Computed values

| formula | system | method | remark | ground-state IAO charge of Zn [e] |
|---|---|---|---|---|
| amorphous SiO2/amorphous InGaZnO4 heterostructure | Zn atom (bonded to 4 O at 1.93 to 2.18 Å; 5.1 Å from the defect's centre; 2.1 Å into the amorphous SiO2 from the interface) at an O vacancy with added H (charge +3; 3.0 Å into the amorphous InGaZnO4 from the interface) in a stack | hybrid DFT (HSE06) | one small model of the interface; includes a wider rearrangement of the stack; an unsure alignment; atoms move off their sites; the passivant doesn't stay bonded at the defect | 1.55 |